DFT results

Within r²SCAN+rVV10, hexagonal LiBrO4·3H2O (space group P63mc, no. 186) is found to have a rms displacement at 298 K (O, c) of 0.163 Å and a rms displacement at 298 K (O, perpendicular to c) of 0.135 Å.
Within DFT-r2SCAN, lambda-LaBO3 is found to have a rms displacement at 298 K (La, a) of 0.073 Å, a rms displacement at 298 K (La, b) of 0.070 Å, a rms displacement at 298 K (La, c) of 0.069 Å, a rms displacement at 298 K (B, a) of 0.079 Å, a rms displacement at 298 K (B, b) of 0.072 Å and a rms displacement at 298 K (B, c) of 0.076 Å.
dolomite-type SrSn(BO3)2 (space group R-3, no. 148) was studied in DFT-r2SCAN, where its rms displacement at 298 K (Sr, c) equals 0.080 Å, its rms displacement at 298 K (Sr, perpendicular to c) equals 0.091 Å, its rms displacement at 298 K (Sn, c) equals 0.075 Å, its rms displacement at 298 K (Sn, perpendicular to c) equals 0.060 Å, its rms displacement at 298 K (B, c) equals 0.085 Å and its rms displacement at 298 K (B, perpendicular to c) equals 0.071 Å.
rhombohedral MnGe(BO3)2 (space group R-3, no. 148) was studied in r²SCAN+U, where its rms displacement at 298 K (O, c) equals 0.081 Å and its rms displacement at 298 K (O, perpendicular to c) equals 0.064 Å.
trigonal ZnS2O6F2 (space group P-3, no. 147) was studied in r²SCAN+rVV10, where its rms displacement at 298 K (F, c) equals 0.126 Å and its rms displacement at 298 K (F, perpendicular to c) equals 0.167 Å.
rhombohedral Ni2MnGeO6 (space group R3, no. 146) was studied in r²SCAN+U, where its rms displacement at 298 K (O, c) equals 0.068 Å and its rms displacement at 298 K (O, perpendicular to c) equals 0.062 Å.
tetragonal CaAlGeF (space group P4/nmm, no. 129) was studied in DFT-r2SCAN, where its rms displacement at 298 K (Ca, c) equals 0.114 Å, its rms displacement at 298 K (Ca, perpendicular to c) equals 0.100 Å, its rms displacement at 298 K (Al, c) equals 0.117 Å, its rms displacement at 298 K (Al, perpendicular to c) equals 0.084 Å, its rms displacement at 298 K (Ge, c) equals 0.099 Å and its rms displacement at 298 K (Ge, perpendicular to c) equals 0.093 Å.
monoclinic Rb3KTl2Cl6 (space group C2/m, no. 12) was studied in r²SCAN+rVV10, where its rms displacement at 298 K (Rb, a) equals 0.178 Å, its rms displacement at 298 K (Rb, b) equals 0.179 Å, its rms displacement at 298 K (Rb, c) equals 0.185 Å, its rms displacement at 298 K (K, a) equals 0.179 Å, its rms displacement at 298 K (K, b) equals 0.180 Å and its rms displacement at 298 K (K, c) equals 0.173 Å.
Within r²SCAN+rVV10, tetragonal KPrTe4 (space group P4/nbm, no. 125) is found to have a rms displacement at 298 K (K, c) of 0.135 Å, a rms displacement at 298 K (K, perpendicular to c) of 0.165 Å, a rms displacement at 298 K (Pr, c) of 0.128 Å, a rms displacement at 298 K (Pr, perpendicular to c) of 0.102 Å, a rms displacement at 298 K (Te, c) of 0.136 Å and a rms displacement at 298 K (Te, perpendicular to c) of 0.114 Å.
Within r²SCAN+U, MgV4O10 (space group P-1) is found to have a rms displacement at 298 K (Mg, a) of 0.094 Å, a rms displacement at 298 K (Mg, b) of 0.069 Å, a rms displacement at 298 K (Mg, c) of 0.082 Å, a rms displacement at 298 K (V, a) of 0.071 Å, a rms displacement at 298 K (V, b) of 0.070 Å and a rms displacement at 298 K (V, c) of 0.065 Å.
AuSe2O5 (space group C2/c) was studied in r²SCAN+rVV10, where its rms displacement at 298 K (Au, a) equals 0.112 Å, its rms displacement at 298 K (Au, b) equals 0.104 Å, its rms displacement at 298 K (Au, c) equals 0.120 Å, its rms displacement at 298 K (Se, a) equals 0.108 Å, its rms displacement at 298 K (Se, b) equals 0.101 Å and its rms displacement at 298 K (Se, c) equals 0.112 Å.
monoclinic Sr2TmTaO6 (space group P21/c, no. 14) was studied in DFT-r2SCAN, where its rms displacement at 298 K (Ta, a) equals 0.054 Å, its rms displacement at 298 K (Ta, b) equals 0.055 Å, its rms displacement at 298 K (Ta, c) equals 0.054 Å, its rms displacement at 298 K (O, a) equals 0.087 Å, its rms displacement at 298 K (O, b) equals 0.091 Å and its rms displacement at 298 K (O, c) equals 0.089 Å.
trigonal SrSnTeO6 (space group P312, no. 149) was studied in DFT-r2SCAN, where its rms displacement at 298 K (Sr, c) equals 0.077 Å, its rms displacement at 298 K (Sr, perpendicular to c) equals 0.092 Å, its rms displacement at 298 K (Sn, c) equals 0.085 Å, its rms displacement at 298 K (Sn, perpendicular to c) equals 0.063 Å, its rms displacement at 298 K (Te, c) equals 0.078 Å and its rms displacement at 298 K (Te, perpendicular to c) equals 0.061 Å.
tetragonal Cu2GaAlTe4 (space group I-4, no. 82) was studied in r²SCAN+rVV10, where its rms displacement at 298 K (Cu, c) equals 0.124 Å, its rms displacement at 298 K (Cu, perpendicular to c) equals 0.126 Å, its rms displacement at 298 K (Ga, c) equals 0.106 Å, its rms displacement at 298 K (Ga, perpendicular to c) equals 0.107 Å, its rms displacement at 298 K (Al, c) equals 0.104 Å and its rms displacement at 298 K (Al, perpendicular to c) equals 0.106 Å.
rhombohedral LiYSeS (space group R3m, no. 160) was studied in DFT-r2SCAN, where its rms displacement at 298 K (Li, c) equals 0.179 Å, its rms displacement at 298 K (Li, perpendicular to c) equals 0.211 Å, its rms displacement at 298 K (Y, c) equals 0.107 Å, its rms displacement at 298 K (Y, perpendicular to c) equals 0.084 Å, its rms displacement at 298 K (Se, c) equals 0.095 Å and its rms displacement at 298 K (Se, perpendicular to c) equals 0.092 Å.
Within r²SCAN+U, orthorhombic Sr3Co2O5Cl2 (space group Imm2, no. 44) is found to have a rms displacement at 298 K (O, a) of 0.091 Å, a rms displacement at 298 K (O, b) of 0.105 Å, a rms displacement at 298 K (O, c) of 0.099 Å, a rms displacement at 298 K (Cl, a) of 0.099 Å, a rms displacement at 298 K (Cl, b) of 0.114 Å and a rms displacement at 298 K (Cl, c) of 0.098 Å.